{"compound": "As4 Ba2 Co1 Ir3", "space_group": "C222", "method": "PBEsol+DMFT", "largest screened d-shell local moment in the paramagnetic phase [μ_B]": 0.459, "highest instantaneous on-site magnetic moment of the d electrons [μ_B]": 1.441, "mass enhancement m*/m": 1.294}